O dangling bond (backed by two Hf) with F in place of the O near the interface of amorphous HfO2 on monolayer WSe2, 1.5 Å deep in a-HfO2, measured from interface 1
functional: HISS
remark: one site in one model; shallow levels aren't counted
lowest-energy charge state throughout the monolayer WSe2 gap: 0.00 e

O dangling bond on an O with a single Al neighbor near the interface of amorphous Al2O3 on single-layer WSe2, 1.0 Å deep in a-Al2O3, measured from interface 2
functional: HISS
remark: one site in one model; shallow levels aren't counted; a nearby site is lower; a lower state of another sort isn't counted; the defect moves or rebonds away from this site
lowest-energy charge state throughout the monolayer WSe2 gap: -1 e